Computed values

We ran rVV10 on GeLuNbO8Si in I-4m2, tetragonal (at a pressure of 2 GPa) and found that its theoretical band gap is 2.85 eV.
We ran HSE03 on w-BN in P6_3mc, hexagonal and found that its theoretical band gap is 6.27 eV. As measured, BN (h-BN, P63/mmc) has a band gap of 6.1 eV.